Simulation summary

- AlGa4InN6 (Cm): MACE-MPA-0+D3(BJ) (machine-learned potential) Voigt–Reuss–Hill shear modulus 95.43 GPa, VRH-averaged elastic modulus E 240.0 GPa, highest Γ-point phonon frequency of the simulation cell 694.9 1/cm, excess enthalpy over a mechanical mixture of P31m AlIn5N6 and P31m AlGa5N6 8.660 meV/atom, Poisson's ratio (Voigt–Reuss–Hill average) 0.258, empirically estimated Vickers hardness 14.41 GPa
- Ca2ZnCdO4 (P-42m): MACE-MPA-0 (machine-learned potential) Voigt–Reuss–Hill shear modulus 21.44 GPa, VRH-averaged elastic modulus E 59.04 GPa, highest Γ-point phonon frequency of the simulation cell 445.0 1/cm, Poisson's ratio (Voigt–Reuss–Hill average) 0.377, v_L (polycrystal) 5.136 km/s, polycrystalline transverse sound velocity 2.284 km/s
- SrCaCd2 (Fm-3m): MACE-MPA-0 (machine-learned potential) Voigt–Reuss–Hill shear modulus 16.10 GPa, VRH-averaged elastic modulus E 39.97 GPa, highest Γ-point phonon frequency of the simulation cell 132.4 1/cm, excess enthalpy over a mechanical mixture of Pm-3m SrCd and Pm-3m CaCd 11.76 meV/atom, Poisson's ratio (Voigt–Reuss–Hill average) 0.241, v_L (polycrystal) 3.181 km/s
- ordered Hf0.5Zr0.5SiSe0.5S0.5 (Imm2): DFT-PBEsol (remark: doubtful) Voigt–Reuss–Hill shear modulus 83.03 GPa, VRH-averaged elastic modulus E 202.7 GPa, Poisson's ratio (Voigt–Reuss–Hill average) 0.221, v_L (polycrystal) 5.730 km/s, polycrystalline transverse sound velocity 3.431 km/s, elastic Debye temperature θ_D 438.3 K
- Ag2Pt3 (C2/m): EAM (force field) Voigt–Reuss–Hill shear modulus 60.80 GPa, VRH-averaged elastic modulus E 167.7 GPa, Poisson's ratio (Voigt–Reuss–Hill average) 0.379, v_L (polycrystal) 4.208 km/s, polycrystalline transverse sound velocity 1.860 km/s, elastic Debye temperature θ_D 252.7 K
- NbMoCr2N2 (P4mm): PET-OMat-S (machine-learned potential) Voigt–Reuss–Hill shear modulus 138.1 GPa, VRH-averaged elastic modulus E 357.8 GPa, elastic constant C11 468.7 GPa, elastic constant C12 308.8 GPa, elastic constant C13 143.7 GPa, elastic constant C33 505.9 GPa
- B2CoNi3 (Fmm2): PET-OMat-S (machine-learned potential) Voigt–Reuss–Hill shear modulus 101.0 GPa, VRH-averaged elastic modulus E 267.9 GPa, Poisson's ratio (Voigt–Reuss–Hill average) 0.326, v_L (polycrystal) 6.917 km/s, polycrystalline transverse sound velocity 3.515 km/s, elastic Debye temperature θ_D 570.6 K
- Na4O12SbTa3 (P-1): SevenNet-0 (machine-learned potential) Voigt–Reuss–Hill shear modulus 88.53 GPa, VRH-averaged elastic modulus E 213.2 GPa, highest Γ-point phonon frequency of the simulation cell 904.4 1/cm, excess enthalpy over a mechanical mixture of Pnma NaTaO3 and Pnma NaSbO3 -9.088 meV/atom, Poisson's ratio (Voigt–Reuss–Hill average) 0.204, v_L (polycrystal) 6.033 km/s
- LaNbO8ScTa (Cm): SevenNet-l3i5 (machine-learned potential) Voigt–Reuss–Hill shear modulus 40.91 GPa, VRH-averaged elastic modulus E 105.4 GPa, highest Γ-point phonon frequency of the simulation cell 874.3 1/cm, Poisson's ratio (Voigt–Reuss–Hill average) 0.288, v_L (polycrystal) 4.871 km/s, polycrystalline transverse sound velocity 2.659 km/s
- HfZr2Ni3Al3 (Amm2): PET-OMat-S (machine-learned potential) Voigt–Reuss–Hill shear modulus 58.59 GPa, VRH-averaged elastic modulus E 153.2 GPa, highest Γ-point phonon frequency of the simulation cell 328.5 1/cm, excess enthalpy over a mechanical mixture of P-62m ZrNiAl and P-62m HfNiAl 0.096 meV/atom
- CHf4N3 (Pm-3m): SevenNet-0 (machine-learned potential) Voigt–Reuss–Hill shear modulus 111.1 GPa, VRH-averaged elastic modulus E 291.4 GPa, excess enthalpy over a mechanical mixture of Fm-3m HfC and Fm-3m HfN -42.30 meV/atom, Poisson's ratio (Voigt–Reuss–Hill average) 0.312, v_L (polycrystal) 5.501 km/s, polycrystalline transverse sound velocity 2.877 km/s
- ordered Hf2Zr0.5Ti0.5N2 (Pm): PET-MAD-S 1.6 (machine-learned potential) Voigt–Reuss–Hill shear modulus 98.89 GPa, VRH-averaged elastic modulus E 250.2 GPa, highest Γ-point phonon frequency of the simulation cell 538.6 1/cm, excess enthalpy over a mechanical mixture of P2/m Hf2ZrN2 and P2/m Hf2TiN2 10.30 meV/atom, Poisson's ratio (Voigt–Reuss–Hill average) 0.265, v_L (polycrystal) 5.279 km/s